Simulation summary

| Crystal | Symmetry | System | Method | Remark | Static permittivity | measured |
|---|---|---|---|---|---|---|
| rhombohedral HgPbS2 | R3m | - | PBE+D3(BJ) | doubtful | 83.1 | - |
| rhombohedral BiNaS2 | R-3m | biaxial ε_∥ = +1.6%, (0001) plane | PBEsol | - | 46.8 | - |
| cubic MgCaGe | F-43m | (111) biaxial strain, ε_∥ = -3%, ε_⊥ = 0 | PBEsol | doubtful | 16.6 | - |
| tetragonal TiHfPb2O6 | P4mm | starting from the P4mm structure | PBE | - | 106.7 | - |
| willemite-II Si3N4 | I-43d | -1% biaxial strain in the (111) plane | PBE | - | 9.4 | unstrained Si3N4 (amorphous): static permittivity = 7.5 (298 K) |
| YScO3 | P3m1 | - | PBEsol | - | 21.7 | YScO3 (amorphous): static permittivity = 17 (film) |
| hexagonal La2O2S | - | biaxial ε_∥ = +1.2%, (10-10) plane | PBEsol | - | 16.9 | - |
| ScLuAl2O6 | P-3m1 | - | PBE | - | 16.8 | - |
| CdI2-type MgI2 | P-3m1 | - | PBE+D3(BJ) | - | 7.5 | - |
| trigonal Mg2BaP2 | P-3m1 | - | PBE | - | 16.3 | - |
| NaCl-type BaS | - | - | PBE | - | 15.1 | static permittivity = 11.3 |
| hexagonal AlInO3 | P63/mmc | at 4.5 GPa | PBEsol | - | 9.9 | - |
| tetragonal Mg2SSe | P-4m2 | biaxial ε_∥ = +2%, (001) plane | PBEsol | - | 7.1 | - |
| cubic LiH | Fm-3m | shear strain of +1.8% between the [110] and [001] directions | PBEsol | - | 14.0 | unstrained LiH (Fm-3m): static permittivity = 13.2 (298 K, 6Li isotope) |
| MgO2 | Pa-3 | +1% biaxial strain in the (110) plane | LDA | - | 6.3 | - |
| orthorhombic CuK2As | Cmcm | at 4.5 GPa | PBE | doubtful | 10.1 | - |
| SbNbO4 | P21/c | started as P21/c | PBEsol | - | 37.0 | - |
| cubic AlP | - | [001] axis strained by +3%, remaining dimensions unchanged | PBEsol | - | 10.7 | unstrained AlP (F-43m): static permittivity = 9.8 (300 K) |
| Cd4GeSiO8 | P3m1 | - | PBEsol | doubtful | 10.5 | - |
| trigonal ZnCdSSe | P3m1 | - | LDA | doubtful | 10.3 | - |
| trigonal InF3 | P-3m1 | lattice fixed to that of LuF3 | PBEsol | - | 9.8 | - |
| InScN2 | P3m1 | at 3 GPa | PBEsol | - | 12.8 | - |
| trigonal Zn3Cd3S5Se | P3m1 | - | PBEsol | doubtful | 9.8 | - |
| rhombohedral In3GaO6 | R3 | - | PBEsol | - | 13.8 | - |
| wurtzite ZnO | P63mc | +4.5% shear strain between [11-20] and [0001] | LDA | doubtful | 9.8 | unstrained ZnO (wurtzite, P63mc): static permittivity = 8.5 (averaged) |
| hexagonal InGaO3 | P63/mmc | +1% biaxial strain in the (0001) plane | PBEsol | - | 12.9 | - |
| MgCd2SeTe2 | Cm | -1.5% uniaxial strain along [010] | PBEsol | doubtful | 10.1 | - |
| cubic RbBr | Pm-3m | - | PBEsol | - | 7.8 | RbBr (Fm-3m): static permittivity = 5 (at 2 MHz) |
| hexagonal CsCl | P63/mmc | - | PBEsol | - | 4.4 | CsCl (Pm-3m): static permittivity = 7.2 (infrared reflectivity oscillator fit) |
| rhombohedral ZnMgO2 | R3m | biaxial ε_∥ = -1.2%, (0001) plane | PBEsol | - | 7.5 | - |
| rhombohedral HfCs4GeCl12 | R-3m | - | PBEsol | - | 6.3 | - |
| monoclinic Al2GaScN4 | P2/m | - | PBEsol | - | 34.5 | - |